wurtzite Al$_{0.67}$Sc$_{0.33}$N with 16.7% Y on the cation sublattice, (0001)-oriented film at 0% biaxial strain, single Al$_{24}$Sc$_{16}$Y$_{8}$N$_{48}$ special quasirandom structure, lowest unconstrained polarization-switching path found for 48 formula units; LDA (remark: not checked against measurements); ferroelectric switching barrier: 40.6 meV per formula unit
polar orthorhombic HfO$_{2}$ (space group Pca2_1) with 6.25% of the cations replaced by Y and 6.25% by V, zero stress, single Hf$_{28}$Y$_{2}$V$_{2}$O$_{64}$ SQS, homogeneous polarization switching via Pbcm, O ions crossing the cation planes; HSE06 on r²SCAN+rVV10 geometries (remark: not checked against measurements); ferroelectric switching barrier: 169.5 meV per formula unit
polar orthorhombic (Pca21) HfO2 with Be on 3.12% of the cation sites and compensating vacancies on 1.56% of the O sites, (111) film at +2% biaxial strain, one quasi-random Hf31BeO63 cell, uniform polarization reversal with oxygen crossing the cation planes, through Pbcm; r2SCAN (remark: not checked against measurements); ferroelectric switching barrier: 213.8 meV per formula unit; energy difference between the reversed and initial states at fixed dopant positions: 22.8 meV per formula unit; ferroelectric polarization P$_{s}$ along c, half of the total reversal 2P_s: 77.3 μC/cm2
polar orthorhombic ZrO$_{2}$ (space group Pca2_1) with 3.12% of the cations replaced by Ba and 6.25% by Nb, zero stress, single Zr$_{29}$Nb$_{2}$BaO$_{64}$ SQS, homogeneous polarization switching via Pbcm, O ions crossing the cation planes; LDA (remark: not checked against measurements); ferroelectric switching barrier: 113.1 meV per formula unit; energy difference between the reversed and initial states at fixed dopant positions: -0.1 meV per formula unit; ferroelectric polarization P$_{s}$ along c, half of the total reversal 2P_s: 65.3 μC/cm2
HfO$_{2}$:Y (Pca2₁, 6.25% cation-site substitution, 1.56% of O sites vacant for charge balance), film orientation (111), biaxial strain +2%, one Hf$_{30}$Y$_{2}$O$_{63}$ SQS, switching path: uniform, via tetragonal; PBEsol (remark: not checked against measurements; the tetragonal structure is distorted); ferroelectric switching barrier: 42.9 meV per formula unit; energy difference between the reversed and initial states at fixed dopant positions: 12.5 meV per formula unit; ferroelectric polarization P$_{s}$ along c, half of the total reversal 2P_s: 44.4 μC/cm2
La:HfO$_{2}$ (polar Pca2_1, 12.5% cation substitution, adjacent cation planes ⊥ a filled in sequence, compensating vacancies on 3.12% of O sites), shift-across path via Pbcm (O crosses the cation planes), homogeneous reversal, Hf$_{28}$La$_{4}$O$_{62}$ cell, zero stress; r²SCAN+rVV10 (remark: not checked against measurements; includes an atom's hop to another site); ferroelectric switching barrier: 173.8 meV per formula unit; energy difference between the reversed and initial states at fixed dopant positions: 0.0 meV per formula unit; ferroelectric polarization P$_{s}$ along c, half of the total reversal 2P_s: 62.1 μC/cm2
polar orthorhombic (Pca21) HfO$_{2}$ with Sn on 6.25% of the cation sites, Hf$_{30}$Sn$_{2}$O$_{64}$ SQS (one configuration), (001) film strained biaxially by 0%, collective polarization reversal with role reversal of polar and spacer layers; r²SCAN+rVV10 (remark: not checked against measurements); ferroelectric switching barrier: 82.6 meV per formula unit; energy difference between the reversed and initial states at fixed dopant positions: 0.0 meV per formula unit; ferroelectric polarization P$_{s}$ along c, half of the total reversal 2P_s: 52.5 μC/cm2
(Ga, Lu)-codoped w-AlN with Ga on 12.5% and Lu on 12.5% of cation sites, zero stress, one Al$_{36}$Ga$_{6}$Lu$_{6}$N$_{48}$ SQS supercell, coherent switching path through the planar layered-hexagonal structure; r²SCAN+rVV10 (remark: not checked against measurements); ferroelectric switching barrier: 229.4 meV per formula unit; energy difference between the reversed and initial states at fixed dopant positions: -1.2 meV per formula unit; ferroelectric polarization P$_{s}$ along c, half of the total reversal 2P_s: 126.5 μC/cm2
polar orthorhombic HfO$_{2}$ (space group Pca2_1) with 6.25% of the cations replaced by Sc and 3.12% by W, stress-free cell, one SQS of composition Hf$_{29}$Sc$_{2}$WO$_{64}$, uniform +P to -P reversal, polar ↔ spacer layers; r2SCAN (remark: not checked against measurements; another path to the same state is lower); ferroelectric switching barrier: 54.7 meV per formula unit
polar orthorhombic HfO$_{2}$ (space group Pca2_1) with 12.5% of the cations replaced by Y and 6.25% by Mo, stress-free cell, one SQS of composition Hf$_{26}$Y$_{4}$Mo$_{2}$O$_{64}$, uniform +P to -P reversal, polar ↔ spacer layers; r2SCAN (remark: not checked against measurements; another path to the same state is lower); ferroelectric switching barrier: 46.2 meV per formula unit
polar orthorhombic Hf$_{0.5}$Zr$_{0.5}$O$_{2}$ (space group Pca2_1) with 6.25% of the cations replaced by Ge and 6.25% by Ti, stress-free cell, one SQS of composition Hf$_{14}$Zr$_{14}$Ge$_{2}$Ti$_{2}$O$_{64}$, uniform +P to -P reversal, polar ↔ spacer layers; r2SCAN (remark: not checked against measurements; another path to the same state is lower); ferroelectric switching barrier: 13.8 meV per formula unit
(Sr, Zr)-codoped w-GaN with Sr on 4.17% and Zr on 4.17% of cation sites, stress-free, single Ga$_{44}$Sr$_{2}$Zr$_{2}$N$_{48}$ special quasirandom structure, lowest-barrier path found without constraints for polarization reversal in 48 formula units; PBEsol (remark: not checked against measurements); ferroelectric switching barrier: 97.1 meV per formula unit
HfO$_{2}$ (polar orthorhombic, Pca2_1) co-doped with La on 3.12% and Y on 3.12% of cation sites, with charge-compensating vacancies on 1.56% of the O sublattice, zero stress, single Hf$_{30}$LaYO$_{63}$ SQS, homogeneous polarization switching via Pbcm, O ions crossing the cation planes; PBEsol (remark: not checked against measurements); ferroelectric switching barrier: 154.9 meV per formula unit; energy difference between the reversed and initial states at fixed dopant positions: -3.3 meV per formula unit; ferroelectric polarization P$_{s}$ along c, half of the total reversal 2P_s: 66.4 μC/cm2
orthorhombic Pca2₁ ZrO$_{2}$, (101) film, equibiaxial strain -3%, lowest known unconstrained path from this search for polarization switching in 32 f.u.; r2SCAN (remark: not checked against measurements); ferroelectric switching barrier: 18.5 meV per formula unit
polar orthorhombic ZrO$_{2}$ (space group Pca2_1) with 3.12% of the cations replaced by Ge and 3.12% by Ce, 0 GPa, one Zr$_{30}$GeCeO$_{64}$ quasirandom supercell, spatially uniform +P to −P switching, tetragonal pathway; r2SCAN (remark: not checked against measurements); ferroelectric switching barrier: 16.8 meV per formula unit; energy difference between the reversed and initial states at fixed dopant positions: -5.2 meV per formula unit; ferroelectric polarization P$_{s}$ along c, half of the total reversal 2P_s: 45.1 μC/cm2
o-ZrO$_{2}$ (Pca2₁, polar) with 3.12% of O sites vacant and uncompensated, (001) film, biaxial strain of 0%, Zr$_{32}$O$_{62}$ cell, uniform switching in which the structure passes through the tetragonal phase; LDA (remark: not checked against measurements); ferroelectric switching barrier: 45.4 meV per formula unit; energy difference between the reversed and initial states at fixed dopant positions: 0.2 meV per formula unit; ferroelectric polarization P$_{s}$ along c, half of the total reversal 2P_s: 58.9 μC/cm2